Calculated properties

Task: estimate the DFT (PBEsol) result for Mg+Ta co-substituted rocksalt AlN (cation-site fractions: 25% Mg, 12.5% Ta) (fully relaxed, single Al₃₀Mg₁₂Ta₆N₄₈ SQS) (remark: the same calculation in r2SCAN+rVV10 missed its lab check).
Answer: energy relative to the wurtzite phase 30.5 meV per formula unit

Q: What does r2SCAN+rVV10 give for layered hexagonal (held flat) Al0.83Sc0.17N with In on 8.33% of the cation sites (stress-free, one quasi-random Al36Sc8In4N48 cell) (remark: not checked against measurements)?
A: The energy relative to the wurtzite phase is 183.0 meV per formula unit.

Task: estimate the r2SCAN meta-GGA result for zinc-blende-type AlN alloyed with Sc at a cation fraction of 25% (fully relaxed, single Al₃₆Sc₁₂N₄₈ SQS) (remark: not checked against measurements).
Answer: energy relative to the wurtzite phase 110.2 meV per formula unit

Q: What does HSE06 on r2SCAN+rVV10 geometries give for layered hexagonal (held flat) Ga0.75Sc0.25N with In on 16.7% of the cation sites (stress-free, one quasi-random Ga28Sc12In8N48 cell) (remark: not checked against measurements)?
A: The energy relative to the wurtzite phase is 255.3 meV per formula unit.

Task: estimate the r2SCAN meta-GGA result for NaCl-type Al₀.₆₇Sc₀.₃₃N with Hf on 12.5% of cation sites, compensated by 4.17% cation-site vacancies (fully relaxed, single Al₂₄Sc₁₆Hf₆N₄₈ SQS) (remark: the same calculation in r2SCAN+rVV10 missed its lab check).
Answer: energy relative to the wurtzite phase 61.6 meV per formula unit

Task: estimate the DFT (PBEsol) result for GaN with 18.8% cation-site Hf doping compensated by 6.25% cation-site vacancies in the layered-hexagonal (h-BN-type) phase, layers held planar (fully relaxed, single Ga₃₆Hf₉N₄₈ SQS) (remark: not checked against measurements).
Answer: energy relative to the wurtzite phase 215.5 meV per formula unit

Task: estimate the HSE06 on r2SCAN+rVV10 geometries result for layered hexagonal AlN co-doped with 25 cat% Ca and 25 cat% Zr, held flat (fully relaxed, single Al₂₄Ca₁₂Zr₁₂N₄₈ SQS) (remark: not checked against measurements).
Answer: energy relative to the wurtzite phase 107.4 meV per formula unit

Task: estimate the DFT (PBEsol) result for layered hexagonal AlN alloyed with B (25% of the cation sublattice), flat layers imposed (fully relaxed, single Al₃₆B₁₂N₄₈ SQS) (remark: not checked against measurements).
Answer: energy relative to the wurtzite phase 280.6 meV per formula unit

Task: estimate the HSE06 on r2SCAN+rVV10 geometries result for layered hexagonal GaN co-doped with 8.33 cat% Sr and 8.33 cat% Zr, held flat (fully relaxed, single Ga₄₀Sr₄Zr₄N₄₈ SQS) (remark: not checked against measurements).
Answer: energy relative to the wurtzite phase 385.8 meV per formula unit

Q: What does DFT-LDA give for zinc-blende-type GaN alloyed with Er at a cation fraction of 50% (fully relaxed, single Ga₂₄Er₂₄N₄₈ SQS) (remark: not checked against measurements)?
A: The energy relative to the wurtzite phase is 115.8 meV per formula unit.

Q: What does DFT (PBEsol) give for nonpolar layered hexagonal GaN in which the layers are held flat, zinc substitutes for 12.5% of the cations and 4.17% of the nitrogen sites are left empty to compensate (fully relaxed, single Ga₄₂Zn₆N₄₆ SQS) (remark: not checked against measurements)?
A: The energy relative to the wurtzite phase is 395.3 meV per formula unit.

Q: What does HSE06 on r2SCAN+rVV10 geometries give for Ca+Zr co-substituted rocksalt GaN (cation-site fractions: 12.5% Ca, 12.5% Zr) (fully relaxed, single Ga₃₆Ca₆Zr₆N₄₈ SQS) (remark: the same calculation in r2SCAN+rVV10 missed its lab check)?
A: The energy relative to the wurtzite phase is 515.9 meV per formula unit.

Q: What does HSE06 on r2SCAN+rVV10 geometries give for layered hexagonal (held flat) GaN with B on 12.5% of the cation sites (stress-free, one quasi-random Ga42B6N48 cell) (remark: not checked against measurements)?
A: The energy relative to the wurtzite phase is 405.0 meV per formula unit.

Task: estimate the r2SCAN meta-GGA result for Mg+Nb co-substituted rocksalt GaN (cation-site fractions: 8.33% Mg, 4.17% Nb) (fully relaxed, single Ga₄₂Mg₄Nb₂N₄₈ SQS) (remark: the same calculation in r2SCAN+rVV10 missed its lab check).
Answer: energy relative to the wurtzite phase 771.6 meV per formula unit

Task: estimate the r2SCAN+rVV10 result for cubic zinc-blende AlN with 8.33% of the cations substituted by Ca and 8.33% by Si (fully relaxed, single Al₄₀Ca₄Si₄N₄₈ SQS) (remark: not checked against measurements).
Answer: energy relative to the wurtzite phase 28.4 meV per formula unit

Task: estimate the HSE06 on r2SCAN+rVV10 geometries result for Zn+Ta co-substituted rocksalt GaN (cation-site fractions: 8.33% Zn, 4.17% Ta) (fully relaxed, single Ga₄₂Zn₄Ta₂N₄₈ SQS) (remark: the same calculation in r2SCAN+rVV10 missed its lab check).
Answer: energy relative to the wurtzite phase 847.3 meV per formula unit